Calculated properties

Ag-Al compound AgAl in P4/nmm, (100) face, 4.3-Å-thick slab; PBEsol; work function: 4.32 eV
YWN$_3$ (yttrium tungsten nitride) in Ama2; HSE06; formation energy per atom: -1.03 eV per atom
Zn$_4$HgSTe$_4$ in Cm; r2SCAN; calculated largest energy gap near the Fermi level: 1.059 eV; calculated electronic gap between occupied and empty levels: 1.059 eV
HgZn$_2$MgSTe$_3$ in Pm; r2SCAN (remark: doubtful: it includes the strain energy of another functional's geometry); formation energy per atom: -0.65 eV per atom
InZnVF6 in P312, (11-20) surface, 8.0 Å film; HISS; magnetic moment: 0.22 μB/atom
PdAgF$_4$ (palladium silver fluoride) in P2$_1$/c; r²SCAN+SOC (remark: doubtful: it includes the strain energy of another functional's geometry); formation energy per atom: -1.40 eV per atom
Pd-Ga-Al compound Pd$_6$Ga$_8$Al in R$\bar{3}$, neutral gallium interstitial (Ga$_\text{i}$), 30-atom host supercell; MGGAC; density of states within about 0.4 eV of the Fermi energy: 0.249 states/eV per atom
Ca-Mg-Ag compound Ca$_4$MgAg in P4/mmm; PBEsol; density of states within about 0.4 eV of the Fermi energy: 0.902 states/eV per atom
VWMoRu in F-43m, (110) surface, 10.8 Å film; r²SCAN+SOC; specific surface energy: 2.91 J/m²
SnWMoS6 in Cm, sheet, 2 layers; rev-vdW-DF2; ionization potential: 5.48 eV
Al$_4$GaInP$_2$Sb$_4$ in Cm; r2SCAN; V/N: 27.0 Å³/atom
Y-Sc compound Y$_2$Sc$_3$ in I4/mmm, (110) face, 7.1-Å-thick slab; PET-OMAD-S (machine-learned potential); specific surface energy: 0.98 J/m²
Na$_2$CoS$_2$ (sodium cobalt sulfide) in Ibam, arsenic at the sulfur position (As$_\text{S}$), 1-in-12 replacement; LDA; density of states within about 0.4 eV of the Fermi energy: 0.731 states/eV per atom; spin polarization around the Fermi energy: -17.43 %; cell spin magnetic moment: 10.41 μB; largest single-site spin moment (m$_{max}$): 1.725 μB
Ca-Sc-Ni-Al compound CaScNi$_2$Al$_4$ in Amm2, (010) face, 4.0-Å-thick slab; HSE06; calculated electronic band gap: 0.00 eV
Pt$_5$InGe (platinum indium germanide) in P4/mmm, neutral vacancy on the indium sublattice (V$_\text{In}$), 28-atom host supercell; r2SCAN; density of states within about 0.4 eV of the Fermi energy: 0.628 states/eV per atom
V-Mo compound VMo in Fd$\bar{3}$m, (111) face, 10.5-Å-thick slab; r2SCAN; specific surface energy: 3.30 J/m²